## HfCrRuAl in F-43m, +1.6% biaxial strain in the (111) plane
r²SCAN results
volume: 16 Å³/atom

## HfSn2S5Se in Cm
r2SCANh results
calculated band gap: 1.4 eV

## Ti4CoNiAl5 in Pm
CHGNet 0.3.0 (machine-learned potential) results
volume: 16 Å³/atom

## Ag6 Al5 Ti1 in Cmmm, #65, +1.5% biaxial strain in the (001) plane
MS2 results
calculated band gap: 0.0 eV

## Ca3 O6 V2 in R-3c, #167
GGA-PBEsol results
net moment: 0.3 μB/atom

## Au1 Bi1 In1 Ni3 in P-6m2, #187
PET-OMat-S (machine-learned potential) results
volume: 17 Å³/atom

## wolframite-type MgWO4 in P2/c, +1.5% uniaxial strain along [100], other dimensions held
mBJ results
mean electron mass: 3.23 m_e

## VMo3 in Fm-3m, at 5 GPa
SG4 results
density of states within about 0.2 eV of the Fermi level: 0.521 states/eV per atom
mean Fermi velocity: 6.557 10⁵ m/s

## germanium tetrahydride in I-43m, #217
HSE06+D3 results
calculated band gap: 7.6 eV

## Nb3 Se8 V1 in P-6m2, #187
r2SCAN+rVV10 results
net moment: 0.3 μB/atom

## 2H-indium(III) arsenide, +1.6% biaxial strain in the (10-10) plane
HSE results
remark: doubtful: the k-mesh, or the interpolation on it, may be too coarse
energy relative to the unstrained cell: 6.011 meV/atom
mean in-plane stress, positive in tension: 2.185 GPa

## pentacopper silicide in P-62m, #189
mBEEF results
density of states within about 0.2 eV of the Fermi level: 0.296 states/eV per atom

## Co1 Cu2 Pt2 in P-3m1, #164, -2.4% uniaxial strain along [0001]
PET-OMat-S (machine-learned potential) results
volume: 13 Å³/atom

## Au1 F6 Rb1 in R-3, #148, +1% biaxial strain in the (0001) plane
HSE results
calculated smallest direct gap: 4.573 eV

## Na2 Se4 Sn1 Zn1 in I-42m, #121, at 4 GPa
revTPSS results
mean electron mass: 0.39 m_e

## L12 Fe3Ga in Pm-3m, #221
PBEsol+SOC results
calculated band gap: 0.0 eV

## Ca1 F6 W1 in Fm-3m, #225
r²SCAN results
density of states within about 0.2 eV of the Fermi level: 1.882 states/eV per atom

## Au2 Y1 Zn5 in Immm, #71, -0.75% biaxial strain in the (001) plane
r²SCAN results
density of states within about 0.2 eV of the Fermi level: 0.335 states/eV per atom
energy relative to the unstrained cell: 0.755 meV/atom
mean in-plane stress, positive in tension: -0.916 GPa

## BaSrRhGe in R3m, -3% biaxial strain in the (0001) plane
PET-OMat-S (machine-learned potential) results
energy relative to the unstrained cell: 14.62 meV/atom
mean in-plane stress, positive in tension: -2.431 GPa

## Al2 Mn1 O6 Pb1 in R3, #146
MACE-MPA-0 (machine-learned potential) results
remark: not the ground state
shear modulus (Hill average): 54.91 GPa
Young's modulus (Hill average): 147.7 GPa
elastic constant C11: 267.2 GPa
elastic constant C12: 141.9 GPa
elastic constant C13: 98.47 GPa
elastic constant C33: 232.5 GPa

## Au4 Cu3 Hg1 in I4/mmm, #139
MS-B86bl results
energy of formation: 0.0 eV/atom

## As2 Bi1 Lu6 Sb3 in C2/m, #12
MACE-MPA-0 (machine-learned potential) results
remark: without LO-TO splitting
top optical phonon: 166 cm-1

## I6 K2 Pb1 Sr1 in Fm-3m, #225
HSE results
calculated smallest direct gap: 3.919 eV
hole mass (harmonic mean over directions): 0.894 m_e

## plattnerite (lead(IV) oxide), +3% biaxial strain in the (001) plane, other dimensions held
CHGNet 0.3.0 (machine-learned potential) results
energy relative to the unstrained cell: 12.88 meV/atom
mean in-plane stress, positive in tension: 4.226 GPa